First-principles data

compound; symmetry; case; functional; remark; result
Al3N2P; I-4m2; Ge substituting for P, 1 in 9; PBEsol; -; electronic DOS in a window of about ±0.4 eV centered on the Fermi energy 0.100 states/eV per atom
Hf2Ta3Ge4; P21/c; neutral Ta-on-Ge antisite (next to 1 Ge, 3 Hf and 5 Ta), 36-atom cell; PBEsol; -; electronic DOS in a window of about ±0.4 eV centered on the Fermi energy 0.382 states/eV per atom
In3 Mg3 Rh1; #194; Ga_In center, 1 in every 12 substituted; LAK; -; electronic DOS in a window of about ±0.4 eV centered on the Fermi energy 0.344 states/eV per atom
Co1 Ni2 Ru1; #187; Cu_Ru center, x_Cu = 11.1%; PBEsol; -; "electronic DOS in a window of about ±0.4 eV centered on the Fermi energy 1.304 states/eV per atom; spin polarisation near the Fermi level -33.47 %; total magnetization of the cell 25.65 μB; highest spin magnetic moment among all atomic sites 1.790 μB"
Co1 Si3 Zr3; #12; -; BLYP; -; electronic DOS in a window of about ±0.4 eV centered on the Fermi energy 0.564 states/eV per atom
Si8Ge3C3Sn2; Pm; -; SCAN; -; electronic DOS in a window of about ±0.4 eV centered on the Fermi energy 0.103 states/eV per atom
Ga1 O1 Y3; #221; neutral Ga_Y center, supercell size: 40 atoms; PBEsol; -; electronic DOS in a window of about ±0.4 eV centered on the Fermi energy 0.545 states/eV per atom
Ge4 Ni1 Pt5; #38; neutral v_Pt center (site 1 of 3), supercell size: 30 atoms; r²SCAN; -; electronic DOS in a window of about ±0.4 eV centered on the Fermi energy 0.382 states/eV per atom
L21 TaCo2Al; -; W_Ta center, 1 in every 8 substituted; LDA; -; "electronic DOS in a window of about ±0.4 eV centered on the Fermi energy 0.798 states/eV per atom; spin polarisation near the Fermi level -10.76 %; total magnetization of the cell 12.55 μB; highest spin magnetic moment among all atomic sites 0.798 μB"
Ba2 Ge2 Rh1 Ru1; #115; -; HSE06; -; electronic DOS in a window of about ±0.4 eV centered on the Fermi energy 0.450 states/eV per atom
Ag3Sb; Pmmn; -; GAM; -; electronic DOS in a window of about ±0.4 eV centered on the Fermi energy 0.238 states/eV per atom
La2MnAu3Ge4; P-4m2; neutral Ge-on-Au antisite (4-fold site), 30-atom cell; TM; -; "electronic DOS in a window of about ±0.4 eV centered on the Fermi energy 0.472 states/eV per atom; spin polarisation near the Fermi level -25.63 %; total magnetization of the cell 11.21 μB; highest spin magnetic moment among all atomic sites 3.642 μB"
Au2 Ca1 Ga4 Y1; #38; Ti_Ca center, 1 in every 4 substituted; r²SCAN; -; electronic DOS in a window of about ±0.4 eV centered on the Fermi energy 0.329 states/eV per atom
LuWO4; C2/c; -; WC; -; electronic DOS in a window of about ±0.4 eV centered on the Fermi energy 0.482 states/eV per atom
As1 Ga2 Ni9; #123; neutral Ni_Ga center, supercell size: 48 atoms; PBEsol; -; "electronic DOS in a window of about ±0.4 eV centered on the Fermi energy 0.979 states/eV per atom; spin polarisation near the Fermi level -20.86 %; total magnetization of the cell 6.718 μB; highest spin magnetic moment among all atomic sites 0.758 μB"
Mo1 S3 Te1 V1; #187; Re_Mo center (next to 6 S), 1 in every 6 substituted; PBEsol; -; "electronic DOS in a window of about ±0.4 eV centered on the Fermi energy 0.560 states/eV per atom; total magnetization of the cell 0.000 μB; highest spin magnetic moment among all atomic sites 0.000 μB"
Cu1 Pd1 Sc1; #63; neutral v_Pd center, supercell size: 36 atoms; PBEsol; -; electronic DOS in a window of about ±0.4 eV centered on the Fermi energy 0.678 states/eV per atom
Cu4 Ni3; #139; neutral v_Cu center (site 2 of 2), supercell size: 35 atoms; PBEsol; -; "electronic DOS in a window of about ±0.4 eV centered on the Fermi energy 1.021 states/eV per atom; highest spin magnetic moment among all atomic sites 0.428 μB"
C3 O1 Ti4; #221; -; PBEsol; -; "electronic DOS in a window of about ±0.4 eV centered on the Fermi energy 0.325 states/eV per atom; GH 198.9 GPa; Hill-averaged Young's modulus 477.9 GPa; excess enthalpy over a mechanical mixture of Fm-3m TiC and Fm-3m TiO -106.5 meV atom⁻¹; Hill-averaged Poisson ratio 0.201; polycrystalline longitudinal elastic wave velocity vl 10.13 km s⁻¹"
In1 La2 N1 Sr1; #123; -; HSE12; -; electronic DOS in a window of about ±0.4 eV centered on the Fermi energy 0.307 states/eV per atom
Sc3S4; P-1; -; r2SCAN+D3(BJ); -; electronic DOS in a window of about ±0.4 eV centered on the Fermi energy 0.304 states/eV per atom
TaMo3S4Te4; Pm; Bi substituting for Te (site 3 of 4), 1 in 8; HSE06; -; electronic DOS in a window of about ±0.4 eV centered on the Fermi energy 0.192 states/eV per atom
β-MoGe2; -; substitutional vanadium on the Mo site, 1 in every 9 substituted; PBEsol; -; electronic DOS in a window of about ±0.4 eV centered on the Fermi energy 0.297 states/eV per atom
Co1 Ge1 Ti1 Zr1; #26; -; r²SCAN; -; electronic DOS in a window of about ±0.4 eV centered on the Fermi energy 0.797 states/eV per atom
ordered PtS0.25Se1.25Te0.5; #156; -; HSEsol; -; electronic DOS in a window of about ±0.4 eV centered on the Fermi energy 0.226 states/eV per atom
Ba1 In2 Pd1 Pt1; #129; neutral Ba_i center, supercell size: 30 atoms; rev-vdW-DF2; -; electronic DOS in a window of about ±0.4 eV centered on the Fermi energy 0.525 states/eV per atom
HfRuPtSi2; I-4m2; neutral Hf-on-Ru antisite, 45-atom cell; PBEsol; -; electronic DOS in a window of about ±0.4 eV centered on the Fermi energy 0.381 states/eV per atom
L12 Ni3Ge; -; -; LDA; -; electronic DOS in a window of about ±0.4 eV centered on the Fermi energy 0.687 states/eV per atom
Co3 Pd2; #187; -; r²SCAN; -; "electronic DOS in a window of about ±0.4 eV centered on the Fermi energy 0.871 states/eV per atom; spin polarisation near the Fermi level -69.54 %; highest spin magnetic moment among all atomic sites 2.242 μB"
S1 Se3 Sn1 Ta1; #156; Bi_S center, 1 in every 4 substituted; r2SCAN+D3(BJ); -; electronic DOS in a window of about ±0.4 eV centered on the Fermi energy 0.303 states/eV per atom
WAl5; P6322; As substituting for Al (site 3 of 3), 2.5% As; r²SCAN; -; electronic DOS in a window of about ±0.4 eV centered on the Fermi energy 0.206 states/eV per atom
Nb3 S8 Sn1; #8; -; rev-vdW-DF2; doubtful: the average over energy may be far from the value at the Fermi level itself, and can even change the other way; electronic DOS in a window of about ±0.4 eV centered on the Fermi energy 0.615 states/eV per atom